Relaxed structures from a DFT study of these cases:
- a regular C-C bond with added F near the interface of SiO2 on the polar faces of 4H-SiC (model 4)
- a regular C-C bond near the interface of SiO2 on the polar faces of 4H-SiC (model 4)

They can include metastable forms and reference structures, such as a clean host or a free molecule. Learned potentials proposed many of the starting structures, and made any amorphous part.

A periodic cell (C92FH8O62Si118, net moment 1 μB), relaxed in HSE06:
281
Lattice="11.0972 0 0 -0.4268 11.089 0 -0.2095 -0.4619 25.8273" pbc="T T T"
C 10.211 9.209 0.567
C 1.64 0.39 0.733
C 9.732 1.121 0.735
C 6.704 1.915 0.702
C 0.756 3.327 0.729
C 8.879 4.12 0.662
C 7.171 9.956 0.686
C 3.764 2.571 0.85
C 5.916 4.71 0.821
C 2.94 5.531 0.797
C -0.046 6.279 0.78
C 8.041 7.028 0.808
C 5.065 7.733 0.847
C 2.181 8.561 0.778
C 4.176 10.662 0.765
Si 6.313 0.147 1.27
Si 8.444 2.37 1.31
Si 1.677 6.789 1.325
Si 9.765 7.518 1.326
Si 0.8 9.742 1.327
Si 8.914 10.454 1.267
Si 3.344 0.838 1.396
Si 0.345 1.605 1.361
Si 2.473 3.814 1.374
Si 10.588 4.568 1.357
Si 7.62 5.301 1.391
Si 4.64 6.001 1.379
Si 6.766 8.236 1.4
Si 5.44 3.053 1.535
Si 3.837 8.969 1.536
C 6.347 0.126 3.207
C 0.359 1.597 3.248
C 8.465 2.347 3.223
C 10.597 4.556 3.249
C 1.659 6.79 3.235
C 9.76 7.523 3.231
C 0.791 9.724 3.228
C 8.907 10.458 3.19
C 3.351 0.844 3.283
C 2.485 3.811 3.271
C 7.619 5.292 3.277
C 4.652 6.014 3.279
C 6.772 8.255 3.28
C 5.473 3.057 3.367
C 3.806 8.985 3.368
Si 9.745 1.101 3.848
Si 1.637 0.361 3.877
Si 6.776 1.83 3.897
Si 3.754 2.571 3.924
Si 0.777 3.322 3.879
Si 8.898 4.059 3.882
Si 5.92 4.796 3.924
Si 2.928 5.54 3.875
Si -0.058 6.29 3.856
Si 8.057 7.023 3.883
Si 5.083 7.74 3.925
Si 2.071 8.498 3.894
Si 10.179 9.238 3.859
Si 7.2 9.984 3.857
Si 4.227 10.726 3.907
C 9.746 1.1 5.746
C -0.065 6.284 5.746
C 1.641 0.366 5.764
C 6.774 1.833 5.786
C 3.77 2.576 5.796
C 0.779 3.319 5.762
C 8.898 4.054 5.767
C 5.919 4.796 5.796
C 2.925 5.542 5.761
C 8.05 7.017 5.77
C 5.072 7.752 5.795
C 2.066 8.504 5.772
C 10.178 9.243 5.75
C 7.197 9.982 5.755
C 4.221 10.725 5.788
Si 8.052 0.606 6.41
Si 5.064 1.353 6.428
Si 2.061 2.095 6.404
Si 10.172 2.821 6.396
Si 7.198 3.56 6.416
Si 4.203 4.305 6.401
Si 1.212 5.048 6.376
Si 9.328 5.781 6.387
Si 6.343 6.519 6.417
Si 3.353 7.268 6.393
Si 0.358 8.009 6.388
Si 8.473 8.747 6.388
Si 5.497 9.485 6.411
Si 2.505 10.231 6.397
Si 10.604 10.967 6.388
C -0.059 -0.114 8.282
C 8.05 0.605 8.306
C 5.063 1.351 8.327
C 2.064 2.108 8.291
C 10.168 2.819 8.294
C 7.197 3.558 8.312
C 4.204 4.302 8.282
C 1.21 5.049 8.256
C 9.32 5.777 8.276
C 6.329 6.515 8.3
C 3.352 7.271 8.274
C 0.358 8.011 8.278
C 8.472 8.744 8.281
C 5.498 9.483 8.309
C 2.508 10.236 8.285
Si 1.656 0.386 8.9
Si 9.75 1.095 8.939
Si 6.776 1.835 8.947
Si 3.772 2.589 8.927
Si 0.77 3.338 8.904
Si 8.904 4.058 8.931
Si 5.905 4.783 8.919
Si 2.92 5.539 8.87
Si -0.068 6.273 8.88
Si 8.036 7.01 8.892
Si 5.054 7.757 8.919
Si 2.075 8.507 8.887
Si 10.178 9.253 8.895
Si 7.207 9.973 8.937
Si 4.214 10.707 8.942
C 2.916 5.539 10.725
C -0.069 6.277 10.749
C 1.672 0.404 10.775
C 9.751 1.089 10.844
C 6.781 1.829 10.843
C 3.764 2.596 10.824
C 0.751 3.352 10.784
C 8.9 4.063 10.833
C 5.893 4.767 10.808
C 8.027 7.004 10.759
C 5.052 7.751 10.811
C 2.075 8.512 10.759
C 10.188 9.262 10.771
C 7.215 9.968 10.836
C 4.221 10.695 10.845
Si 1.645 6.776 11.335
Si 9.749 7.52 11.32
Si 3.387 0.87 11.444
Si 0.37 1.621 11.409
Si 2.451 3.845 11.396
Si 7.591 5.28 11.418
Si 4.604 6.013 11.392
Si 6.771 8.241 11.426
Si 0.812 9.771 11.364
Si 6.366 0.099 11.483
Si 8.492 2.34 11.487
Si 5.474 3.033 11.46
Si 10.592 4.597 11.487
Si 3.758 8.96 11.474
Si 8.918 10.444 11.514
C 9.727 7.538 13.133
C 2.316 3.955 13.245
C 1.645 6.795 13.168
C 0.856 9.857 13.207
C 0.383 1.645 13.266
C 7.521 5.26 13.298
C 4.568 5.987 13.261
C 6.776 8.222 13.314
C 6.392 0.075 13.385
C 3.519 0.909 13.372
C 8.528 2.345 13.405
C 5.436 2.901 13.391
C 3.743 8.905 13.435
C 10.553 4.663 13.486
C 8.937 10.412 13.533
H 3.075 3.244 13.606
Si 8.089 6.999 13.812
Si 1.711 0.466 13.884
C 4.241 2.126 13.918
Si 5.781 4.733 13.911
Si 2.847 5.584 13.863
Si -0.031 6.52 13.918
Si 5.091 7.659 13.915
Si 1.882 8.47 13.923
Si 10.353 9.128 13.923
Si 9.825 1.097 13.99
Si 6.853 1.795 14.02
Si 0.727 3.367 13.957
Si 8.824 4.124 14.016
Si 4.252 10.622 13.97
Si 7.169 9.901 14.066
C 0.367 8.043 15.141
F 4.054 2.285 15.255
O 8.443 6.959 15.418
O 1.541 0.523 15.522
O 5.63 4.88 15.531
O 2.79 5.52 15.494
O 5.373 7.48 15.53
O 10.08 1.175 15.622
O 7.018 1.865 15.645
O 0.795 3.079 15.595
O 8.583 4.341 15.645
O 4.28 10.52 15.604
O 6.811 9.822 15.698
Si 0.471 1.579 16.169
H 0.345 8.105 16.221
Si 8.449 5.737 16.485
Si 5.598 6.193 16.502
Si 5.485 10.143 16.621
Si 2.897 5.493 17.101
Si 6.762 1.8 17.236
O 7.036 6.019 17.28
O 9.775 5.739 17.396
O 4.296 6.272 17.467
O 6.236 0.322 17.552
O 5.606 2.853 17.596
O 1.44 6.065 17.55
O 0.556 1.491 17.756
O 3.238 4.09 17.835
O 4.919 9.146 17.789
O 8.049 1.941 18.223
Si -0.031 6.204 18.232
Si 4.5 3.418 18.616
O -0.344 7.766 18.553
O 10.519 10.387 19.116
Si 0.252 0.881 19.216
Si 4.588 9.6 19.324
O 3.938 -0.286 19.45
O 3.775 2.268 19.441
O 0.023 5.254 19.562
Si -0.016 8.953 19.601
O 5.389 4.313 19.661
O 10.129 1.761 19.833
Si 8.51 1.944 19.789
O 1.582 8.995 19.756
O 5.945 10.005 20.043
O 1.607 0.943 20.098
Si 3.225 0.967 20.168
O 2.239 6.46 20.245
O 4.023 8.353 20.198
O 7.916 3.361 20.355
Si 2.522 8.013 20.627
O 7.963 0.755 20.761
Si 6.444 3.891 20.83
Si 1.062 5.46 20.765
O 8.242 9.271 20.954
O 10.564 8.494 21.066
Si 7.061 10.344 21.113
O 1.771 4.155 21.413
O 5.811 2.613 21.584
O 3.665 1.095 21.736
O 8.581 6.753 21.739
O 6.563 5.142 21.845
Si 9.157 8.262 21.802
O 0.374 6.188 22.037
O 2.138 8.205 22.205
Si 4.578 2.178 22.504
O 6.549 10.066 22.63
Si 7.487 6.103 22.746
O 3.782 3.525 22.92
Si 2.428 4.365 22.897
Si 1.378 7.022 23.027
O 2.589 5.943 23.302
O 6.629 7.372 23.375
O 9.203 8.567 23.406
Si 6.241 8.934 23.75
O 5.199 1.573 23.883
O 8.218 5.171 23.896
O 4.636 9.029 23.979
O 0.969 1.421 24.136
O 7.652 2.549 24.076
O 10.119 3.27 24.115
O 1.487 3.9 24.097
O -0.013 10.055 24.097
O 2.968 -0.344 24.172
O 0.336 7.466 24.184
Si 10.379 8.676 24.525
Si 8.646 3.736 24.595
Si 1.469 0.003 24.705
Si 0.466 2.844 24.71
Si 6.263 2.284 24.876
Si 3.462 9.623 24.903
O 7.032 9.434 25.075
O 5.738 3.838 25.248
O 2.449 8.333 25.236
H 9.532 0.672 25.463
H 2.762 5.077 25.535
H -0.256 5.805 25.514
H 7.791 6.56 25.546
H 3.624 2.118 25.585
H 4.795 7.282 25.583

A periodic cell (C92FH8O62Si118, charge -1), relaxed in HSE06:
281
Lattice="11.0972 0 0 -0.4268 11.089 0 -0.2095 -0.4619 25.8273" pbc="T T T"
C 10.209 9.203 0.56
C 1.635 0.386 0.729
C 9.728 1.117 0.729
C 6.698 1.91 0.702
C 0.751 3.324 0.724
C 8.874 4.117 0.654
C 7.166 9.948 0.67
C 3.76 2.568 0.845
C 5.915 4.705 0.816
C 2.937 5.528 0.792
C -0.048 6.275 0.775
C 8.039 7.022 0.801
C 5.062 7.728 0.843
C 2.178 8.556 0.777
C 4.172 10.656 0.759
Si 6.31 0.142 1.259
Si 8.439 2.368 1.302
Si 10.583 4.564 1.348
Si 1.674 6.785 1.321
Si 9.762 7.514 1.319
Si 0.796 9.738 1.32
Si 8.91 10.448 1.255
Si 3.341 0.834 1.387
Si 0.341 1.603 1.355
Si 2.469 3.811 1.366
Si 7.619 5.296 1.385
Si 4.638 5.996 1.373
Si 6.764 8.231 1.392
Si 5.437 3.049 1.529
Si 3.834 8.964 1.531
C 6.347 0.122 3.2
C 0.357 1.595 3.243
C 8.465 2.346 3.218
C 10.596 4.555 3.243
C 1.658 6.787 3.232
C 9.759 7.52 3.226
C 0.789 9.721 3.224
C 8.906 10.456 3.183
C 3.35 0.842 3.276
C 2.484 3.809 3.265
C 7.619 5.29 3.273
C 4.651 6.012 3.274
C 6.772 8.252 3.275
C 5.472 3.055 3.362
C 3.805 8.982 3.363
Si 9.743 1.1 3.842
Si 1.637 0.358 3.871
Si 6.776 1.828 3.889
Si 3.753 2.57 3.917
Si 0.776 3.321 3.874
Si 8.898 4.058 3.879
Si 5.921 4.794 3.919
Si 2.927 5.538 3.871
Si -0.058 6.288 3.853
Si 8.057 7.02 3.879
Si 5.082 7.737 3.921
Si 2.07 8.496 3.891
Si 10.178 9.236 3.853
Si 7.199 9.982 3.852
Si 4.226 10.723 3.9
C 9.747 1.102 5.742
C -0.062 6.282 5.745
C 10.178 9.242 5.745
C 7.197 9.984 5.75
C 1.641 0.364 5.758
C 6.777 1.835 5.777
C 3.771 2.576 5.788
C 0.781 3.319 5.758
C 8.902 4.054 5.765
C 5.922 4.798 5.79
C 2.927 5.541 5.756
C 8.052 7.018 5.766
C 5.072 7.752 5.792
C 2.068 8.501 5.77
C 4.221 10.723 5.78
Si 8.052 0.609 6.407
Si 5.067 1.351 6.417
Si 2.062 2.094 6.398
Si 10.178 2.822 6.399
Si 7.202 3.562 6.413
Si 4.207 4.306 6.395
Si 1.216 5.046 6.378
Si 9.33 5.782 6.388
Si 6.345 6.522 6.413
Si 3.354 7.265 6.396
Si 0.359 8.008 6.388
Si 8.473 8.749 6.385
Si 5.497 9.486 6.409
Si 2.505 10.229 6.394
Si 10.602 10.967 6.384
C -0.063 -0.113 8.274
C 8.051 0.613 8.301
C 5.07 1.349 8.308
C 2.069 2.106 8.28
C 10.181 2.823 8.301
C 7.205 3.565 8.307
C 4.213 4.303 8.271
C 1.219 5.047 8.26
C 9.326 5.782 8.276
C 6.333 6.524 8.293
C 3.355 7.265 8.278
C 0.359 8.011 8.278
C 8.47 8.751 8.276
C 5.496 9.489 8.305
C 2.507 10.232 8.281
Si 1.652 0.384 8.892
Si 9.75 1.098 8.94
Si 6.776 1.845 8.944
Si 3.783 2.584 8.901
Si 0.789 3.337 8.919
Si 8.914 4.062 8.936
Si 5.912 4.793 8.914
Si 2.931 5.529 8.882
Si -0.06 6.272 8.885
Si 8.039 7.018 8.891
Si 5.057 7.764 8.922
Si 2.078 8.502 8.893
Si 10.175 9.256 8.893
Si 7.205 9.982 8.938
Si 4.211 10.713 8.941
C 2.935 5.516 10.744
C 1.659 0.399 10.756
C 9.745 1.097 10.842
C 6.778 1.849 10.837
C 3.789 2.581 10.767
C 0.79 3.347 10.811
C 8.92 4.071 10.836
C 5.906 4.789 10.793
C -0.054 6.273 10.753
C 8.033 7.019 10.755
C 5.053 7.768 10.811
C 2.079 8.5 10.765
C 10.181 9.264 10.767
C 7.207 9.988 10.834
C 4.209 10.709 10.842
Si 9.759 7.519 11.32
Si 3.363 0.885 11.435
Si 0.366 1.613 11.41
Si 2.522 3.793 11.421
Si 7.608 5.293 11.415
Si 4.62 6.03 11.398
Si 1.665 6.753 11.351
Si 6.773 8.26 11.428
Si 0.808 9.762 11.353
Si 6.349 0.126 11.481
Si 8.483 2.352 11.491
Si 5.467 3.063 11.451
Si 10.625 4.589 11.499
Si 3.757 8.98 11.482
Si 8.911 10.452 11.521
C 9.753 7.519 13.13
C 1.701 6.7 13.187
C 0.85 9.813 13.188
C 3.402 1.044 13.347
C 0.352 1.62 13.26
C 2.641 3.669 13.321
C 7.568 5.283 13.292
C 4.599 6.036 13.262
C 6.782 8.257 13.311
C 6.348 0.131 13.371
C 8.47 2.369 13.403
C 5.308 3.016 13.366
C 3.733 8.981 13.444
C 10.655 4.619 13.495
C 8.921 10.421 13.538
C 3.778 2.58 13.781
Si 8.101 7.024 13.811
Si 1.668 0.432 13.87
Si 5.811 4.783 13.899
Si 2.933 5.466 13.893
Si 0.004 6.491 13.924
Si 5.093 7.715 13.922
Si 1.901 8.433 13.913
Si 10.353 9.114 13.926
Si 9.785 1.117 13.999
Si 6.738 1.867 14.014
Si 0.864 3.288 13.967
Si 8.867 4.125 14.018
Si 4.187 10.763 13.966
Si 7.131 9.951 14.068
H 3.759 2.582 14.873
C 0.382 8.026 15.129
O 8.453 6.99 15.413
O 1.477 0.44 15.507
O 5.643 4.915 15.519
O 2.795 5.454 15.515
O 5.398 7.512 15.52
O 10.061 1.216 15.622
O 6.97 1.905 15.626
O 0.872 3.017 15.601
O 8.607 4.371 15.635
O 4.238 10.658 15.595
O 6.748 9.889 15.687
Si 0.471 1.539 16.187
H 0.391 8.082 16.209
Si 8.45 5.766 16.482
Si 5.598 6.222 16.504
Si 5.432 10.259 16.618
Si 2.884 5.542 17.143
Si 6.821 1.867 17.246
F 3.794 2.068 17.321
O 7.042 6.062 17.27
O 9.779 5.769 17.384
O 4.282 6.351 17.427
O 1.424 6.191 17.509
O 6.223 0.408 17.562
O 5.878 3.05 17.716
O 0.527 1.452 17.771
O 4.857 9.235 17.757
O 3.147 4.233 17.992
O 8.177 1.854 18.165
Si -0.033 6.247 18.223
Si 4.373 3.2 18.444
O -0.399 7.788 18.586
O 10.477 10.399 19.161
Si 0.234 0.891 19.254
Si 4.556 9.645 19.31
O 3.913 -0.253 19.48
O 0.047 5.261 19.524
O 5.245 4.25 19.629
Si -0.045 8.969 19.63
O 3.758 2.353 19.699
Si 8.508 1.938 19.761
O 1.556 8.998 19.758
O 10.135 1.795 19.88
O 5.934 10.006 20.018
O 1.578 0.928 20.146
Si 3.199 0.984 20.233
O 2.248 6.468 20.237
O 4.008 8.377 20.168
O 7.831 3.326 20.276
Si 2.518 8.021 20.61
O 7.981 0.73 20.738
Si 6.329 3.865 20.729
Si 1.078 5.455 20.736
O 8.208 9.228 20.947
O 10.553 8.511 21.104
Si 7.051 10.333 21.089
O 1.753 4.148 21.411
O 5.816 2.6 21.627
O 8.584 6.726 21.739
O 3.639 1.02 21.818
O 6.539 5.122 21.772
Si 9.136 8.241 21.804
O 0.375 6.189 22.003
O 2.143 8.204 22.196
Si 4.562 2.154 22.5
O 6.537 10.053 22.613
Si 7.448 6.061 22.69
O 3.753 3.492 22.943
Si 2.419 4.354 22.885
Si 1.373 7.015 22.998
O 2.58 5.935 23.292
O 6.612 7.35 23.342
O 9.181 8.554 23.412
Si 6.235 8.913 23.724
O 5.178 1.558 23.902
O 8.173 5.142 23.87
O 4.632 9.014 23.977
O 0.964 1.42 24.137
O 7.653 2.514 24.087
O 10.107 3.264 24.113
O 1.466 3.911 24.094
O -0.031 10.055 24.098
O 2.954 -0.361 24.177
O 0.335 7.465 24.164
Si 10.371 8.666 24.51
Si 8.626 3.726 24.576
Si 1.459 -0.003 24.699
Si 0.458 2.845 24.699
Si 6.252 2.271 24.867
Si 3.458 9.611 24.895
O 7.024 9.407 25.061
O 5.741 3.831 25.247
O 2.45 8.319 25.239
H 9.529 0.672 25.458
H 2.756 5.075 25.529
H -0.254 5.804 25.508
H 7.79 6.551 25.537
H 3.623 2.116 25.58
H 4.793 7.279 25.579
